Simulation summary

## a free-standing (001) film of 3 cation layers cut from α-PbO2-type (Pbcn) SnO2, indexed on a 4.7 × 5.7 × 5.2 Å cell, bare
r2SCAN+rVV10 results
remark: not checked against measurements; the k-mesh can miss a band edge
ionisation potential averaged over the two faces: 7.52 eV
electron affinity E<sub>vac</sub> − E<sub>C</sub> (avg. of both sides): 6.34 eV
calculated energy band gap (counting any surface states): 1.18 eV

## free-standing La<sub>2</sub>O<sub>3</sub> (0001) thin film of 6 cation layers (hexagonal, P-3m1), hkl referred to a 3.9×3.9×6.1 Å cell, p(2×2) surface cell, clean surfaces, 1 Al substituting La per 53 Å², dopants at the film centre
one-shot HSE06 on r2SCAN+rVV10 orbitals and geometries results
remark: not checked against measurements; the k-mesh can miss a band edge
depth of the valence band maximum below the higher of the two surface vacuum levels: 6.37 eV
ionisation energy on the lower-vacuum-level side: 5.81 eV
electron affinity referenced to the higher of the slab's two vacuum levels: 1.47 eV
lower-vacuum-level-side electron affinity: 0.91 eV
calculated energy band gap (counting any surface states): 4.90 eV

## free-standing Hf<sub>0.5</sub>Zr<sub>0.5</sub>O<sub>2</sub> slab (parent phase: tetragonal P42/nmc, orientation: (100), cation layers: 8), indices defined for lattice constants 3.6, 3.6, 5.2 Å, hafnium and zirconium occupying alternate planes, double-sided adsorption with 1 HF per side in a 37 Å² cell
HSE06 on r2SCAN+rVV10 geometries results
remark: not checked against measurements; it may have no barrier to the lower form; sensitive to the arrangement of H; only metastable; the k-mesh can miss a band edge
ionisation potential averaged over the two faces: 8.30 eV
electron affinity E<sub>vac</sub> − E<sub>C</sub> (avg. of both sides): 2.54 eV
calculated energy band gap (counting any surface states): 5.76 eV

## free-standing ZrO<sub>2</sub> slab (parent phase: monoclinic P21/c, orientation: (001), cation layers: 6), 2×1 lateral cell (54 Å²), no adsorbates, 2 substitutional Sc at Zr sites and 1 V_O, dopants in the subsurface cation layer
r2SCAN+rVV10 results
remark: not checked against measurements; includes a move of the O vacancy to the surface; the k-mesh can miss a band edge
ionisation potential of the dopant-side surface: 6.75 eV
ionization energy at the surface far from the dopants: 8.10 eV
electron affinity E<sub>ea</sub> of the film face nearer the dopant atoms: 2.62 eV
EA (far face): 3.98 eV
calculated energy band gap (counting any surface states): 4.13 eV

## unsupported 6-cation-layer (010) slab cleaved from ferroelectric o-HfO<sub>2</sub> (Pca21), polar axis c, 2×1 cell, bare, doped with 2 N for O and 1 O vacancy per 53 Å² cell, dopants in the second cation layer at the face with the higher vacuum level before doping
r2SCAN+rVV10 results
remark: not checked against measurements; the k-mesh can miss a band edge
IE on the side of the slab with the higher vacuum level before doping: 7.82 eV
I<sub>P</sub> at the lower-vacuum-level face (pre-doping): 8.14 eV
electron affinity on the side that had the higher vacuum level in the undoped film: 3.89 eV
electron affinity at the face with the lower vacuum level before doping: 4.20 eV
calculated energy band gap (counting any surface states): 3.94 eV

## a free-standing (010) film of 6 cation layers cut from brookite (Pbca) TiO2, indexed on a 9.2 × 5.4 × 5.1 Å cell, with 2 HF taken up on each face per 47 Å² cell
one-shot HSE06 on r2SCAN+rVV10 orbitals and geometries results
remark: not checked against measurements; sensitive to the arrangement of H; the k-mesh can miss a band edge
depth of the valence band maximum below the higher of the two surface vacuum levels: 9.07 eV
ionisation energy on the lower-vacuum-level side: 8.69 eV

## unsupported 6-cation-layer (100) slab cleaved from ferroelectric o-ZrO<sub>2</sub> (Pca21), polar c axis, 1×2 lateral cell of 51 Å², no passivation, 1 substitutional Sn on Zr in the central layers
r2SCAN+rVV10 results
remark: not checked against measurements; the doped film is only metastable; the k-mesh can miss a band edge
depth of the valence band maximum below the higher of the two surface vacuum levels: 7.59 eV
ionisation energy on the lower-vacuum-level side: 7.38 eV
electron affinity referenced to the higher of the slab's two vacuum levels: 3.78 eV
lower-vacuum-level-side electron affinity: 3.57 eV
calculated energy band gap (counting any surface states): 3.81 eV

## self-standing CeO<sub>2</sub>(110) film of 8 cationic layers derived from the bulk Fm-3m fluorite structure, after adsorption of 2 HCl per 42 Å² on each of the two surfaces
one-shot HSE06 on r2SCAN+rVV10 orbitals and geometries results
remark: not checked against measurements; sensitive to the arrangement of H; the k-mesh can miss a band edge
depth of the valence band maximum below the higher of the two surface vacuum levels: 8.13 eV
ionisation energy on the lower-vacuum-level side: 7.93 eV

## free-standing ZrO<sub>2</sub> slab (parent phase: tetragonal P42/nmc, orientation: (101), cation layers: 6), orientation indexed to a 3.6 × 3.6 × 5.2 Å cell, each surface covered with 2 H<sub>2</sub>O, 2 substitutional La at Zr sites with 1 vacant O site in each 45 Å² lateral cell, dopants in the middle of the slab
r2SCAN+rVV10 results
remark: not checked against measurements; sensitive to the arrangement of H; the k-mesh can miss a band edge
depth of the valence band maximum below the higher of the two surface vacuum levels: 6.96 eV
ionisation energy on the lower-vacuum-level side: 6.77 eV
electron affinity referenced to the higher of the slab's two vacuum levels: 2.75 eV
lower-vacuum-level-side electron affinity: 2.56 eV
calculated energy band gap (counting any surface states): 4.21 eV

## free-standing cubic (P-43m) ZrO<sub>2</sub>(111) slab with 5 cation layers, at a biaxial strain of -4.5%, bare, with symmetry imposed
one-shot HSE06 on r2SCAN+rVV10 orbitals and geometries results
remark: this method missed its lab check; keeps its phase only while its symmetry is held; the k-mesh can miss a band edge
bulk-based ionization potential (IP) of the positive polar face: 8.55 eV
IE from the bulk valence band edge (P⁻ face): 8.19 eV

## free-standing wurtzite (P6_3mc) ZnO(10-10) slab with 6 cation layers, (2×1) surface supercell, unpassivated, 1 In_Zn + 1 N_O per 34 Å², dopants in the subsurface (second) cation layer
r2SCAN+rVV10 results
remark: not checked against measurements; the k-mesh can miss a band edge
ionisation potential of the dopant-side surface: 5.81 eV
ionization energy at the surface far from the dopants: 5.82 eV
electron affinity E<sub>ea</sub> of the film face nearer the dopant atoms: 4.86 eV
EA (far face): 4.87 eV
calculated energy band gap (counting any surface states): 0.95 eV

## free-standing wurtzite (P6_3mc) ZnO(0001) slab with 7 cation layers, 2×2 supercell, 2 OH⁻ added on the face P points toward and 2 H⁺ on the opposite face, 1 substitutional Ca_Zn per 36 Å² in the outermost cation layer of the face P points toward
one-shot HSE06 on r2SCAN+rVV10 orbitals and geometries results
remark: not checked against measurements; sensitive to the arrangement of H; the k-mesh can miss a band edge
ionization energy I at the face with positive polarization charge: 5.77 eV
ionization energy (IE) at the face with negative polarization charge: 5.77 eV
E<sub>vac</sub> − E<sub>CBM</sub> at the positive polar face: 3.13 eV
electron affinity of the negative polar surface: 3.13 eV
calculated energy band gap (counting any surface states): 2.64 eV

## unsupported 6-cation-layer (001) slab cleaved from ferroelectric o-ZrO<sub>2</sub> (Pca21), polar axis [001], 1×2 slab with 2 OH⁻ added to the positively poled face and 2 H⁺ to the negatively poled face, 2 Zr replaced by Sm and 1 O removed per 53 Å² cell, Sm in the outermost cation layer of the positively poled face
one-shot HSE06 on r2SCAN+rVV10 orbitals and geometries results
remark: not checked against measurements; includes a lasting rearrangement of the host; sensitive to the arrangement of H; the k-mesh can miss a band edge; 4f levels left out
ionization energy I at the face with positive polarization charge: 7.05 eV
ionization energy (IE) at the face with negative polarization charge: 6.34 eV
E<sub>vac</sub> − E<sub>CBM</sub> at the positive polar face: 2.01 eV
electron affinity of the negative polar surface: 1.30 eV
calculated energy band gap (counting any surface states): 5.04 eV

## self-standing CeO<sub>2</sub>(111) film of 6 cationic layers derived from the bulk Fm-3m fluorite structure, bare 1×2 supercell of 102 Å² with 1 Hf substituting for Ce, dopants at mid-film
r2SCAN+rVV10 results
remark: not checked against measurements; the k-mesh can miss a band edge
ionisation potential averaged over the two faces: 6.59 eV
electron affinity E<sub>vac</sub> − E<sub>C</sub> (avg. of both sides): 4.47 eV
calculated energy band gap (counting any surface states): 2.12 eV

## a free-standing (0001) film of 8 cation layers cut from hexagonal (P-3m1) La2O3, indexed on a 3.9 × 3.9 × 6.1 Å cell, bare
one-shot HSE06 on r2SCAN+rVV10 orbitals and geometries results
remark: this method missed its lab check; the k-mesh can miss a band edge
ionization energy (IE) from the bulk VBM to the mean vacuum level of the two faces: 6.40 eV